{"formula": "ZrGe (zirconium monogermanide)", "sg": "F4̄3m", "xc": "WC", "remark": "doubtful: it includes the strain energy of another functional's geometry", "energy difference ΔE with respect to the Fm3̄m phase [meV atom⁻¹]": 1090}